{"formula": "TiAgAu", "sg": "I4mm", "xc": "rev-vdW-DF2", "net magnetic moment μ [μB/atom]": 0.13}
{"formula": "WCo₃In₂", "sg": "P4/mmm", "xc": "DFT-LDA", "computed bandgap [eV]": 0.00}
{"formula": "Mg₃CdRh₄Ge₂", "sg": "Cm", "xc": "PET-OMat-S (machine-learned potential)", "compression modulus [GPa]": 97}
{"formula": "HgHfCl6", "sg": "R-3", "case": "+1.5% uniaxial strain along [0001]", "xc": "GGA-PBEsol", "total energy per atom referenced to zero strain [meV/atom]": 0.614, "uniaxial stress σ (positive in tension) [GPa]": 0.525}
{"formula": "PbGe2Si7", "sg": "R3m", "xc": "PET-OMat-S (machine-learned potential)", "lowest zone-center optical phonon frequency (negative if imaginary) [cm⁻¹]": 38.45}
{"formula": "Sc₂TeS", "sg": "R3m", "case": "biaxial ε∥ = +1%, (112̄0) plane", "xc": "r²SCAN", "mean atomic volume [Å³ per atom]": 21.4}
{"formula": "Ti₂CuAl₃", "sg": "R3̄m", "xc": "HSE", "electronic density of states near the Fermi level (within about 0.2 eV) [states/eV per atom]": 0.230, "spin polarization near the Fermi level [%]": -59.96, "G_VRH [GPa]": 88.11, "Young's modulus (Voigt–Reuss–Hill average) [GPa]": 213.8, "second-order elastic constant C11 [GPa]": 244.8, "second-order elastic constant C12 [GPa]": 60.81}
{"formula": "LiGePSe", "sg": "R3m", "xc": "HSE12s", "computed min. direct gap [eV]": 0.893, "reciprocal of the direction-averaged inverse hole effective mass [m_0]": 0.471}
{"formula": "GaAsSiS", "sg": "P3m1", "xc": "HSE06+D3(BJ)", "E_f [eV atom⁻¹]": -0.43}
{"formula": "Cd₃Hg₂STe₄", "sg": "R3m", "xc": "N12", "mean atomic volume [Å³ per atom]": 32.9}
{"formula": "Sr2Mg2ZnAg3Si4", "sg": "Cm", "xc": "PET-MAD-S 1.6 (machine-learned potential)", "E_f [eV atom⁻¹]": -0.25}
{"formula": "Ba₂TiMnO₆", "sg": "Fm3̄m", "case": "with the lattice vectors of Ba₂ZrMnO₆", "xc": "GGA-PBEsol", "net magnetic moment μ [μB/atom]": 0.30}
{"formula": "In₂C₃N₆", "sg": "C2/m", "case": "-3% strain applied along the [100] axis", "xc": "HSE", "a [Å]": 13.08, "cell parameter along the b axis [Å]": 3.754, "c-axis lattice parameter [Å]": 5.211, "mass density [g cm⁻³]": 4.539, "average distance from each atom to its closest neighbor [Å]": 1.382, "shortest center-to-vertex distance in the C coordination polyhedron [Å]": 1.175}
{"formula": "Al4PAs2Sb", "sg": "P-42m", "xc": "GFN1-xTB (tight binding)", "compression modulus [GPa]": 70}
{"formula": "Sc₂ZnTiO₆", "sg": "R3̄", "xc": "B1WC", "mean atomic volume [Å³ per atom]": 11.0}
{"formula": "CsK₂Al₃Bi₃H₃", "sg": "R3", "xc": "HSE", "computed bandgap [eV]": 1.20}
{"formula": "Zr3Ti3Te4", "sg": "Amm2", "xc": "DFT-LDA", "electronic density of states near the Fermi level (within about 0.4 eV) [states/eV per atom]": 0.822}
{"formula": "D022 VNi₃", "xc": "SG4", "computed bandgap [eV]": 0.00}
{"formula": "InAl4BAs6", "sg": "P3m1", "xc": "SevenNet-0 (machine-learned potential)", "lowest zone-center optical phonon frequency (negative if imaginary) [cm⁻¹]": 34.24}
{"formula": "Ti₂Cr", "sg": "Cmcm", "xc": "optB86b-vdW", "remark": "doubtful: it includes the strain energy of another functional's geometry", "E_f [eV atom⁻¹]": 0.05}
{"formula": "Sc₅Te", "sg": "P4/mmm", "xc": "HSE", "remark": "doubtful: it includes the strain energy of another functional's geometry", "E_f [eV atom⁻¹]": -0.42}
{"formula": "MnN", "sg": "P-62m", "xc": "GGA-PBEsol", "net magnetic moment μ [μB/atom]": 1.03}
{"formula": "Rb₂VMnF₆", "sg": "Fm3̄m", "xc": "GGA-PBEsol", "polycrystalline Poisson's ratio ν (Hill average)": 0.312, "polycrystalline P-wave velocity [km s⁻¹]": 5.071, "transverse elastic wave velocity in the polycrystal [km s⁻¹]": 2.649, "θD^el [K]": 361.7}
{"formula": "LaAuPdIn", "sg": "R3m", "xc": "GGA-PBEsol", "second-order elastic constant C13 [GPa]": 59.64, "second-order elastic constant C33 [GPa]": 86.04, "second-order elastic constant C44 [GPa]": 31.38, "ħω_p (directional average) [eV]": 5.097, "basal-plane Drude plasma energy ħω_p [eV]": 5.651, "free-carrier plasma energy in the c direction [eV]": 3.752}